[r2SCAN] LiCaGaF6 [P-31c]: bulk over shear modulus = 2.03, longitudinal sound speed = 5.78 km/s, transverse sound speed = 3.15 km/s, mean sound speed = 3.52 km/s, Debye temperature = 456 K, minimum lattice thermal conductivity = 1.3 W/(m K)